First-principles data

According to HSE06//r²SCAN+rVV10, the removal of one surface atom as H2O(g) on initially bare monoclinic WO3(001), after adsorbing 2.8 HF per nm² (1.08 nm² cell) (remark: not checked against measurements; an upper bound) has an energy cost of removal at the easiest site found, with any ligands abstracted from the surface of 0.89 eV.

At the optB88-vdW//rev-vdW-DF2 level, the reaction HCOOH* → HCOO* + H* on Mo(110) precovered with 5.3 I per nm² (1.12 nm² cell) (remark: the same calculation in rev-vdW-DF2 missed its lab check on clean surfaces' barriers; the layer rearranges into a higher form than its reference, and a lower one may exist) shows an E_TS − E_IS, with the adsorbed reactant as initial state of 0.29 eV, an E_a,rev (from separately adsorbed products) of 1.46 eV and a transition-state destabilization relative to the clean surface, both energies referenced to the gas (positive = less stable) of 0.51 eV.

At the r²SCAN+rVV10//rev-vdW-DF2 level, the reaction RuCp2* → Ru(cyclo[CCHCHCHCH])(Cp)* + H* on Ru(10-15) precovered with 1.8 (Cp) per nm² (A = 1.69 nm²) (remark: the same calculation in rev-vdW-DF2 missed its lab check on clean surfaces' barriers; an adsorbate's ring lies on the surface, and has nearly left its metal) shows an E_TS − E_IS, with the adsorbed reactant as initial state of 0.39 eV.

At the HISS level, the V_Si–H_i complex in α-quartz silicon dioxide (No. 154) (total magnetic moment 1 μB for q = 0 and 0 μB for q = -1, metastable configuration at q = -1) (remark: such values missed their lab check) shows a vertical emission energy for radiative capture of an electron by the defect in charge state 0 of 1.93 eV, a Franck-Condon photoionization energy for electron release from charge -1 of 6.61 eV, a classical (Franck-Condon) emission energy for radiative hole capture at charge -1 of 2.36 eV and a Franck-Condon photoionization energy for hole release from charge 0 of 7.04 eV.